amorphous SiO2 with 4.1 OH per nm², reaction OH* + OctPO3H2 → C8H18O3P* + H2O (OctPO3H2 = octylphosphonic acid), 2.90 nm² cell / r2SCAN+rVV10 (remark: one patch of a glass that a learned potential made; the slab has a lower form) / d_TS(H–O) of the bond formed in the reaction 1.17 angstrom / d_TS(Si–O) of the bond formed in the reaction 1.81 angstrom / d_TS(O–H) of the bond cleaved in the reaction 1.23 angstrom / d_TS(Si–O) of the bond cleaved in the reaction 1.77 angstrom / lower bound on the imaginary frequency of the transition state 255 cm^-1 / ΔZPE‡ relative to the separated reactants 0.03 eV